First-principles data

[CCSD(T)//ωB97X-D3(BJ)] homogeneous gas reaction GeH₄ + Br → GeH₃ + HBr (abstraction by Br): enthalpy change from reactants to products at 298 K = -5.0 kJ mol⁻¹
[PW6B95-D3(BJ)//ωB97X-D3(BJ)] Hf(NH₂)₃Cl + NH₃ → Hf(NH₂)₄ + HCl (gas-phase protonolysis) (remark: the same calculation in ωB97M-V missed its lab check on transition metals' reaction enthalpies): enthalpy change from reactants to products at 298 K = 113.2 kJ mol⁻¹
[PW6B95-D3(BJ)//ωB97X-D3(BJ)] oxidative addition reaction CoCl₂ + SiH₂Cl₂ → Co(SiH₂Cl)Cl₃ in the gas phase (remark: the same calculation in ωB97M-V missed its lab check on transition metals' reaction enthalpies; a species has a lower, rearranged form; a species is a high-lying sextet, not what would really form): enthalpy change from reactants to products at 298 K = 257.5 kJ mol⁻¹
[ωB97M-V//ωB97X-D3(BJ)] gas-phase Cu(Me-amd) + O -> Cu(CH₃NC(CH₂)NCH₃) + OH, Me-amd: N,N'-dimethylacetamidinate (remark: this method missed its lab check on transition metals' reaction enthalpies): enthalpy change from reactants to products at 298 K = -25.1 kJ mol⁻¹, free enthalpy of reaction ΔrG at 100 °C and 1 bar = -31.9 kJ mol⁻¹, free enthalpy of reaction ΔrG at 200 °C and 1 bar = -34.2 kJ mol⁻¹, free enthalpy of reaction ΔrG at 300 °C and 1 bar = -36.7 kJ mol⁻¹, free enthalpy of reaction ΔrG at 400 °C and 1 bar = -39.3 kJ mol⁻¹
[r²SCAN-D4//ωB97X-D3(BJ)] vapor-phase SiH₂Cl₂ addition to MoOCl₃ producing Mo(SiH₂ClO)Cl₄ (remark: not checked against measurements): enthalpy change from reactants to products at 298 K = -28.8 kJ mol⁻¹
[CCSD(T)//ωB97X-D3(BJ)] Al(CH₃O)(CH₃)₂ + CH₃OH → Al(CH₃O)₂(CH₃) + CH₄ (gas-phase protonolysis): enthalpy change from reactants to products at 298 K = -140.2 kJ mol⁻¹
[PBE0-D3(BJ)//ωB97X-D3(BJ)] GaF₃ + H₂O₂ → Ga(OOH)F₂ + HF (gas-phase protonolysis): enthalpy change from reactants to products at 298 K = 26.9 kJ mol⁻¹
[ωB97M-V//ωB97X-D3(BJ)] the gas-phase insertion SiBr4 + SiHCl → SiHBrClSiBr3: enthalpy change from reactants to products at 298 K = -190.8 kJ mol⁻¹, free enthalpy of reaction ΔrG at 100 °C and 1 bar = -133.5 kJ mol⁻¹, free enthalpy of reaction ΔrG at 200 °C and 1 bar = -117.0 kJ mol⁻¹, free enthalpy of reaction ΔrG at 300 °C and 1 bar = -100.6 kJ mol⁻¹, free enthalpy of reaction ΔrG at 400 °C and 1 bar = -84.1 kJ mol⁻¹
[ωB97M-V//PBE0-D3(BJ)] gas-phase reaction CH2CCHNH2 → CHCCHNH2 + H (remark: not checked against measurements): molar enthalpy of reaction at 298 K = 356.0 kJ mol⁻¹
[CCSD(T)//ωB97X-D3(BJ)] SiH₃N(CH₃)₂ + HBr → SiH₃Br + HN(CH₃)₂ (gas-phase protonolysis): enthalpy change from reactants to products at 298 K = -35.6 kJ mol⁻¹
[PBE0-D3(BJ)//ωB97X-D3(BJ)] the gas-phase ligand exchange MoH2Cl2 + SiH4 → MoH3Cl + SiH3Cl (remark: not checked against measurements): enthalpy change from reactants to products at 298 K = 65.8 kJ mol⁻¹
[PBE0-D3(BJ)//ωB97X-D3(BJ)] gas-phase abstraction reaction of MoF₆ with GeH₃ to give MoF₅ and GeH₃F (remark: the same calculation in ωB97M-V missed its lab check on transition metals' reaction enthalpies): enthalpy change from reactants to products at 298 K = -162.0 kJ mol⁻¹
[PBE0-D3(BJ)//ωB97X-D3(BJ)] TiI₄ + CH₃C(O)OH → Ti(CH₃C(O)O)I3 + HI (protonolysis, gas phase) (remark: the same calculation in ωB97M-V missed its lab check on transition metals' reaction enthalpies): enthalpy change from reactants to products at 298 K = 8.0 kJ mol⁻¹
[PBE0-D3(BJ)//ωB97X-D3(BJ)] gas-phase ligand-exchange reaction TiHF₃ + SiH₄ → TiH₂F₂ + SiH₃F (remark: not checked against measurements): enthalpy change from reactants to products at 298 K = 99.7 kJ mol⁻¹
[CCSD(T)//ωB97X-D3(BJ)] gas-phase ligand-exchange reaction CoCl₂ + Al(C₂H₅)₃ → Co(C₂H₅)Cl + Al(C₂H₅)₂Cl (remark: not checked against measurements): enthalpy change from reactants to products at 298 K = -12.0 kJ mol⁻¹
[PW6B95-D3(BJ)//ωB97X-D3(BJ)] gas-phase ligand-exchange reaction WOF₄ + Al(C₂H₅)₃ → WO(C₂H₅)F₃ + Al(C₂H₅)₂F (remark: not checked against measurements): enthalpy change from reactants to products at 298 K = -79.4 kJ mol⁻¹
[r²SCAN-D4//ωB97X-D3(BJ)] gas-phase oxidative addition Pt(acac)2 + CH3CH2I → Pt(C2H5)(acac)2I, acac: acetylacetonate (remark: the same calculation in ωB97M-V missed its lab check on transition metals' reaction enthalpies): enthalpy change from reactants to products at 298 K = -58.1 kJ mol⁻¹
[ωB97M-V//ωB97X-D3(BJ)] gas-phase ligand-exchange reaction ZrF₄ + TiCl₄ → ZrClF₃ + TiCl₃F (remark: not checked against measurements): enthalpy change from reactants to products at 298 K = -3.6 kJ mol⁻¹, free enthalpy of reaction ΔrG at 100 °C and 1 bar = -12.5 kJ mol⁻¹, free enthalpy of reaction ΔrG at 200 °C and 1 bar = -14.9 kJ mol⁻¹, free enthalpy of reaction ΔrG at 300 °C and 1 bar = -17.3 kJ mol⁻¹, free enthalpy of reaction ΔrG at 400 °C and 1 bar = -19.7 kJ mol⁻¹
[PBE0-D3(BJ)//ωB97X-D3(BJ)] abstraction reaction Br + Al(N(CH₃)₂)3 → Al(CH₃NCH₂)(N(CH₃)₂)2 + HBr (gas phase): enthalpy change from reactants to products at 298 K = 6.7 kJ mol⁻¹
[PBE0-D3(BJ)//ωB97X-D3(BJ)] gas-phase abstraction reaction of SiH₃N(CH₃)₂ with CF₃ to give SiH₂N(CH₃)₂ and CHF₃: enthalpy change from reactants to products at 298 K = -73.0 kJ mol⁻¹
[ωB97M-V//ωB97X-D3(BJ)] the gas-phase ligand exchange SiF2(CH2CH3)2 + Zn(C2H5)2 → SiF(CH2CH3)3 + Zn(C2H5)F (remark: not checked against measurements): enthalpy change from reactants to products at 298 K = 38.9 kJ mol⁻¹, free enthalpy of reaction ΔrG at 100 °C and 1 bar = 42.8 kJ mol⁻¹, free enthalpy of reaction ΔrG at 200 °C and 1 bar = 43.6 kJ mol⁻¹, free enthalpy of reaction ΔrG at 300 °C and 1 bar = 44.5 kJ mol⁻¹, free enthalpy of reaction ΔrG at 400 °C and 1 bar = 45.3 kJ mol⁻¹
[r²SCAN-D4//ωB97X-D3(BJ)] gas-phase protolysis Ta((CH3)3CN)(N(CH3)2)3 + (CH3)2NNH2 → Ta(CH3N(CH3)NH)((CH3)3CN)(N(CH3)2)2 + HN(CH3)2 (remark: the same calculation in ωB97M-V missed its lab check on transition metals' reaction enthalpies): enthalpy change from reactants to products at 298 K = -33.1 kJ mol⁻¹
[PBE0-D3(BJ)//ωB97X-D3(BJ)] gas-phase reaction Hf(N(CH3)2)3Cp + cyclo[OSiH2OSiH2] → Hf(OSiH2OSiH2(cyclo[CHCHCHCHCH]))(N(CH3)2)3, second reactant: a molecular model of a siloxane ring of two Si; surface modeled: silica (remark: not checked against measurements): enthalpy change from reactants to products at 298 K = -81.9 kJ mol⁻¹
[ωB97M-V//ωB97X-D3(BJ)] the gas-phase addition MoO2Cl2 + SiCl(CH3)3 → MoO(Si(CH3)3(O))Cl3 (remark: not checked against measurements): enthalpy change from reactants to products at 298 K = -24.8 kJ mol⁻¹, free enthalpy of reaction ΔrG at 100 °C and 1 bar = 40.9 kJ mol⁻¹, free enthalpy of reaction ΔrG at 200 °C and 1 bar = 59.6 kJ mol⁻¹, free enthalpy of reaction ΔrG at 300 °C and 1 bar = 78.3 kJ mol⁻¹, free enthalpy of reaction ΔrG at 400 °C and 1 bar = 96.9 kJ mol⁻¹
[PW6B95-D3(BJ)//ωB97X-D3(BJ)] In(CH₃)F₂ + HF → InF₃ + CH₄ (gas-phase protonolysis): enthalpy change from reactants to products at 298 K = -30.7 kJ mol⁻¹
[ωB97M-V//ωB97X-D3(BJ)] gas-phase ligand-exchange reaction Ga(C₂H₅)₃ + SiCl(CH₃)₃ → Ga(C₂H₅)₂Cl + Si(CH₂CH₃)(CH₃)₃ (remark: not checked against measurements): enthalpy change from reactants to products at 298 K = -43.4 kJ mol⁻¹, free enthalpy of reaction ΔrG at 100 °C and 1 bar = -46.0 kJ mol⁻¹, free enthalpy of reaction ΔrG at 200 °C and 1 bar = -46.8 kJ mol⁻¹, free enthalpy of reaction ΔrG at 300 °C and 1 bar = -47.7 kJ mol⁻¹, free enthalpy of reaction ΔrG at 400 °C and 1 bar = -48.6 kJ mol⁻¹
[PBE0-D3(BJ)//ωB97X-D3(BJ)] Ti(OH)I₃ + H₂O → Ti(OH)₂I₂ + HI (gas-phase protonolysis) (remark: the same calculation in ωB97M-V missed its lab check on transition metals' reaction enthalpies; a structure keeps a stray imaginary mode): enthalpy change from reactants to products at 298 K = 8.1 kJ mol⁻¹
[r²SCAN-D4//ωB97X-D3(BJ)] gas-phase oxidative addition Rh(C₂H₄)(acac) + PH₃ → RhH(C₂H₄)(acac)(PH₂), acac = pentane-2,4-dionate, acac: acetylacetonate (remark: the same calculation in ωB97M-V missed its lab check on transition metals' reaction enthalpies; the bond is only partly broken in the product): enthalpy change from reactants to products at 298 K = -147.9 kJ mol⁻¹
[CCSD(T)//ωB97X-D3(BJ)] SiH₃CH₃ + H₂ → SiH₄ + CH₄ (gas-phase protonolysis): enthalpy change from reactants to products at 298 K = -17.8 kJ mol⁻¹
[ωB97M-V//ωB97X-D3(BJ)] gas-phase ligand-exchange reaction PtHF₅ + BH₃ → PtH₂F₄ + BH₂F (remark: not checked against measurements; a species has a lower, rearranged form; strong spin-orbit coupling is left out): enthalpy change from reactants to products at 298 K = -640.9 kJ mol⁻¹, free enthalpy of reaction ΔrG at 100 °C and 1 bar = -646.3 kJ mol⁻¹, free enthalpy of reaction ΔrG at 200 °C and 1 bar = -647.6 kJ mol⁻¹, free enthalpy of reaction ΔrG at 300 °C and 1 bar = -648.7 kJ mol⁻¹, free enthalpy of reaction ΔrG at 400 °C and 1 bar = -649.8 kJ mol⁻¹
[r²SCAN-D4//ωB97X-D3(BJ)] gas-phase reaction MoO2(acac)2 + SiH3NHSiH3 → MoO(N(SiH3)2)(acac)2(OH), second reactant: a molecular model of an imide bridge; surface modeled: silicon nitride; acac: acetylacetonate (remark: not checked against measurements): enthalpy change from reactants to products at 298 K = 22.4 kJ mol⁻¹
[CCSD(T)//ωB97X-D3(BJ)] gas-phase oxidative addition Rh(MeCp) + GeH4 → RhH(GeH3)(MeCp) (remark: the same calculation in ωB97M-V missed its lab check on transition metals' reaction enthalpies; a species has a lower, rearranged form; a species has a lower isomer): enthalpy change from reactants to products at 298 K = -197.3 kJ mol⁻¹